Simulation summary

Formula, System, Theory, d(P–O) for the bond to the leaving group [angstrom], Magnitude of the imaginary frequency ν‡ [1/cm]
second transition state in the aqueous cleavage of the P-O bond of PO(OH)2-OSi(OH)3 (a cluster model of phosphosilicate glass) by HF with H3O⁺, "3 further explicit waters, etchant at 1 mol/L, its parts already together, associative path; at this point: H transfer", B3LYP-D4/C-PCM, 1.655, 483